Simulation summary

Q: What does r²SCAN give for lanthanum triiodide (space group P63/m, hexagonal)?
A: The ΔH_f is -1.76 eV/atom.
Experimentally, LaI3 (Cmcm) has a formation enthalpy of -700.8 kJ/mol (298 K).